First-principles data

Task: estimate the vdW-DF-cx result for the (11-20) surface plane of B2 P1 Sb1 (R3m, rhombohedral) (8.6 Å slab).
Answer: ionization potential 4.9 eV

Q: What does BLYP give for the neutral H interstitial in In1 Pt3 (C2/m, monoclinic) (32 atoms/cell)?
A: The density of states within about 0.4 eV of the Fermi level is 0.567 states/eV per atom.

Q: What does r2SCAN give for the (010) surface plane of Br2 Cl4 Rb2 Zr1 (C2/m, monoclinic) (10.9 Å slab)?
A: The ionization potential is 7.3 eV.

Q: What does r2SCAN+rVV10 give for the (010) surface of CaZnAs (C2/m) (8.4 Å film)?
A: The ionization potential is 3.4 eV.

Q: What does PBEsol give for the (11-20) surface plane of C2 F1 Sc4 (R-3m, rhombohedral) (8.2 Å slab)?
A: The density of states within about 0.2 eV of the Fermi level is 0.702 states/eV per atom.

Q: What does r2SCAN give for a substitutional Cd impurity at the In site in Ag2 Cl6 In1 Na1 (R3, rhombohedral) (substituted fraction x = 1/4)?
A: The lattice constant a is 6.761 Å, the lattice constant c is 18.38 Å, the mean distance from the doped site to its 6 nearest neighbours is 2.648 Å and the change in volume per atom is -0.183 %.

Q: What does mBEEF give for the (0001) surface plane of Hg3 Yb1 (P6_3/mmc, hexagonal) (9.9 Å slab)?
A: The work function is 4.0 eV.

Task: estimate the HSE06 result for the (010) surface plane of ordered GeSe0.5Te0.5 (Cm, monoclinic) (10.1 Å slab).
Answer: computed band gap 1.1 eV

Q: What does PET-OMat-S (machine-learned potential) give for a substitutional Mn impurity at the Ni site in B2 Ni1 Ti2 (P4/mbm, tetragonal) (substituted fraction x = 1/8)?
A: The substitution energy is -0.1 eV.

Task: estimate the r2SCAN+SOC result for a neutral Y antisite on the In site in Al1 In1 Sc1 Y1 (P4mm, tetragonal) (32 atoms/cell).
Answer: density of states within about 0.4 eV of the Fermi level 0.675 states/eV per atom

Q: What does r2SCAN give for Mo substituting for In in chalcopyrite AgInS2 (I-42d) (1 in 8)?
A: The net spin moment of the cell is 1.073 μB and the largest spin moment on one atom is 0.847 μB.

Q: What does SevenNet-0 (machine-learned potential) give for S2 Sc5 (C2/c, monoclinic) (remark: without LO-TO splitting)?
A: The top optical phonon is 300 cm⁻¹.

Q: What does r2SCAN give for a substitutional Sn impurity at the vanadium site in Se1 V1 (Cmcm, orthorhombic) (substituted fraction x = 1/16)?
A: The lattice constant a is 3.864 Å, the lattice constant b is 6.458 Å, the lattice constant c is 6.129 Å, the mean distance from the doped site to its 6 nearest neighbours is 2.817 Å and the change in volume per atom is 3.599 %.

Task: estimate the HSEsol result for Bi1 Cu4 In3 Sb1 Sn3 (Pm, monoclinic).
Answer: computed band gap 0.0 eV

Task: estimate the HSE06 result for the (100) surface plane of Ag2 Ca1 Ga2 (P4/nmm, tetragonal) (6.4 Å slab) (remark: doubtful).
Answer: density of states within about 0.2 eV of the Fermi level 0.343 states/eV per atom

Q: What does HSE06 give for Ga2TeS5 (P1)?
A: The computed band gap is 2.6 eV.

Q: What does PBEsol give for the (0001) surface plane of Cu2 Mg4 Zn1 (R-3m, rhombohedral) (14.1 Å slab)?
A: The surface energy is 0.9 J/m².

Q: What does r2SCAN give for a substitutional Pb impurity at the Sb site in Rh1 Sb1 Se1 (P2_13, cubic) (substituted fraction x = 1/16)?
A: The lattice constant a is 6.231 Å, the mean distance from the doped site to its 4 nearest neighbours is 2.709 Å and the change in volume per atom is 0.354 %.

Q: What does PBEsol give for the (001) surface plane of Fe1 Mn2 (C2/c, monoclinic) (9.8 Å slab)?
A: The work function is 5.1 eV.

Q: What does HSE06 give for the (11-20) surface plane of Ag1 In2 Sr1 (R-3m, rhombohedral) (9.3 Å slab)?
A: The density of states within about 0.2 eV of the Fermi level is 0.394 states/eV per atom.

Q: What does PBEsol give for the (110) surface plane of Al1 Mg1 Pd1 Pt1 (F-43m, cubic) (13.1 Å slab)?
A: The density of states within about 0.2 eV of the Fermi level is 0.424 states/eV per atom.

Task: estimate the BLYP result for the (110) surface of Na3BrI2 (I4/mmm) (12.6 Å film) (remark: doubtful: it includes the strain energy of another functional's geometry).
Answer: surface energy 0.0 J/m²

Task: estimate the r2SCAN result for a neutral La antisite on the Sr site in Ca3 La1 Sr2 Te6 (C2/m, monoclinic) (36-atom supercell, elemental reference states).
Answer: defect formation energy 0.6 eV

Q: What does r2SCAN give for a (101)-oriented film of Cu2 Pd3 V1 (~13 Å slab cut parallel to {301} of the tetragonal parent structure, with Ag occupying the outermost Cu sites)?
A: The computed band gap is 0.0 eV.

Q: What does PBEsol give for Ag1 K1 Mg1 Se2 (P2/c, monoclinic)?
A: The volume is 27 Å³ per atom.

Task: estimate the LDA+U result for a neutral Ar interstitial in CsMg2Zn2As3 (P-4m2) (32-atom cell).
Answer: computed widest gap near the Fermi level 0.972 eV and computed gap between filled and empty levels 0.972 eV

Q: What does PBEsol give for Hf substituting for Sr in SrCa2Cu2 (P4/mbm) (1 in 6)?
A: The substitution energy is 0.8 eV.

Q: What does TM give for the (10-10) surface plane of β-HCoO2 (4.1 Å slab)?
A: The work function is 6.2 eV.

Task: estimate the r2SCAN result for Lu substituting for Sc in ScPd5Al4 (P4/mmm) (1 in 4).
Answer: substitution energy 0.2 eV

Q: What does LDA give for a substitutional N impurity at the O site in Cl4 Mo1 O1 (I4, tetragonal) (substituted fraction x = 1/4) (remark: doubtful: it includes the strain energy of another functional's geometry)?
A: The substitution energy is 3.9 eV.

Task: estimate the r2SCAN result for a neutral Zr-site vacancy (site 1 of 5) in C3 Hf2 N4 Zr5 (Cm, monoclinic) (42 atoms/cell).
Answer: mean outward shift of the defect site's first shell of neighbours 0.123 Å and largest shift of a host atom 0.132 Å

Q: What does PBEsol give for the (100) surface of KAuCl2 (C2/m) (12.2 Å film)?
A: The surface energy is 0.1 J/m².